Simulation summary

compound	space group	theory	D(E_F) [per eV per atom]
BaMgAgAl2	Imm2	r2SCAN	0.47
AuLaSi3	P2/m	r2SCAN	0.22
Mo6V2Nb	P-1	r2SCAN	0.54
InMg2Ca	F-43m	r2SCAN	0.30